Computed values

Calculations on LiAg3W2O8 (space group Pnnm) with a learned potential, on a structure that the potential relaxed and DFT didn't yield a MLIP-relaxed volume (no DFT relaxation) of 12.65 Å3/atom, an energy of formation ΔEf from a machine-learned interatomic potential at the geometry optimized with that potential rather than DFT of -1.616 eV atom⁻¹ and a ML-potential decomposition energy (negative if stable, structure relaxed by the potential and not by DFT) of 5 meV atom⁻¹. With a learned potential, on a structure that the potential relaxed and DFT didn't, we obtain for cubic Ta4Mo11Pt intermetallic (space group P-43m, No. 215) a MLIP-relaxed volume (no DFT relaxation) of 16.00 Å3/atom, an energy of formation ΔEf from a machine-learned interatomic potential at the geometry optimized with that potential rather than DFT of -0.127 eV atom⁻¹ and a ML-potential decomposition energy (negative if stable, structure relaxed by the potential and not by DFT) of 59 meV atom⁻¹. With a learned potential, on a structure that the potential relaxed and DFT didn't, we obtain for triclinic tantalum germanide Ta5Ge6 (space group P-1, No. 2) a MLIP-relaxed volume (no DFT relaxation) of 17.07 Å3/atom, an energy of formation ΔEf from a machine-learned interatomic potential at the geometry optimized with that potential rather than DFT of -0.145 eV atom⁻¹ and a ML-potential decomposition energy (negative if stable, structure relaxed by the potential and not by DFT) of 212 meV atom⁻¹. With a learned potential, on a structure that the potential relaxed and DFT didn't, we obtain for tetragonal Mg2Ti7O2N7 (space group I4/mmm, No. 139) a MLIP-relaxed volume (no DFT relaxation) of 9.39 Å3/atom, an energy of formation ΔEf from a machine-learned interatomic potential at the geometry optimized with that potential rather than DFT of -2.052 eV atom⁻¹ and a ML-potential decomposition energy (negative if stable, structure relaxed by the potential and not by DFT) of 39 meV atom⁻¹. Calculations on rhombohedral magnesium titanium rhenium nitride Mg3Ti4ReN8 (space group R-3m, No. 166) with a learned potential, on a structure that the potential relaxed and DFT didn't yield a MLIP-relaxed volume (no DFT relaxation) of 9.51 Å3/atom, an energy of formation ΔEf from a machine-learned interatomic potential at the geometry optimized with that potential rather than DFT of -1.265 eV atom⁻¹ and a ML-potential decomposition energy (negative if stable, structure relaxed by the potential and not by DFT) of 40 meV atom⁻¹. Calculations on Zr6PbC2 (space group P31m) with a learned potential, on a structure that the potential relaxed and DFT didn't yield a MLIP-relaxed volume (no DFT relaxation) of 19.95 Å3/atom, an energy of formation ΔEf from a machine-learned interatomic potential at the geometry optimized with that potential rather than DFT of -0.465 eV atom⁻¹ and a ML-potential decomposition energy (negative if stable, structure relaxed by the potential and not by DFT) of 173 meV atom⁻¹. With a learned potential, on a structure that the potential relaxed and DFT didn't, we obtain for trigonal yttrium bismuth nitride Y2BiN (space group P3_121, No. 152) a MLIP-relaxed volume (no DFT relaxation) of 25.95 Å3/atom, an energy of formation ΔEf from a machine-learned interatomic potential at the geometry optimized with that potential rather than DFT of -1.290 eV atom⁻¹ and a ML-potential decomposition energy (negative if stable, structure relaxed by the potential and not by DFT) of 212 meV atom⁻¹. Calculations on Ta5C3N (space group Cm) with a learned potential, on a structure that the potential relaxed and DFT didn't yield a MLIP-relaxed volume (no DFT relaxation) of 11.83 Å3/atom, an energy of formation ΔEf from a machine-learned interatomic potential at the geometry optimized with that potential rather than DFT of -0.809 eV atom⁻¹ and a ML-potential decomposition energy (negative if stable, structure relaxed by the potential and not by DFT) of 57 meV atom⁻¹. With a learned potential, on a structure that the potential relaxed and DFT didn't, we obtain for LiSrBeBO4 (space group P31c) a MLIP-relaxed volume (no DFT relaxation) of 10.16 Å3/atom, an energy of formation ΔEf from a machine-learned interatomic potential at the geometry optimized with that potential rather than DFT of -2.898 eV atom⁻¹ and a ML-potential decomposition energy (negative if stable, structure relaxed by the potential and not by DFT) of 117 meV atom⁻¹. Calculations on tetragonal CdSeO4 (space group I-4, No. 82) with a learned potential, on a structure that the potential relaxed and DFT didn't yield a MLIP-relaxed volume (no DFT relaxation) of 15.67 Å3/atom, an energy of formation ΔEf from a machine-learned interatomic potential at the geometry optimized with that potential rather than DFT of -1.002 eV atom⁻¹ and a ML-potential decomposition energy (negative if stable, structure relaxed by the potential and not by DFT) of 93 meV atom⁻¹. When CdSeO4 (phase not stated) is measured, the formation enthalpy is -151.3 kcal/mol (298 K). Calculations on orthorhombic TlBi intermetallic (space group Cmcm, No. 63) with a learned potential, on a structure that the potential relaxed and DFT didn't yield a MLIP-relaxed volume (no DFT relaxation) of 30.19 Å3/atom, an energy of formation ΔEf from a machine-learned interatomic potential at the geometry optimized with that potential rather than DFT of -0.019 eV atom⁻¹ and a ML-potential decomposition energy (negative if stable, structure relaxed by the potential and not by DFT) of 14 meV atom⁻¹. With a learned potential, on a structure that the potential relaxed and DFT didn't, we obtain for rhombohedral titanium molybdenum palladium nitride Ti2Mo2Pd6N3 (space group R-3m, No. 166) a MLIP-relaxed volume (no DFT relaxation) of 12.49 Å3/atom, an energy of formation ΔEf from a machine-learned interatomic potential at the geometry optimized with that potential rather than DFT of -0.600 eV atom⁻¹ and a ML-potential decomposition energy (negative if stable, structure relaxed by the potential and not by DFT) of 89 meV atom⁻¹.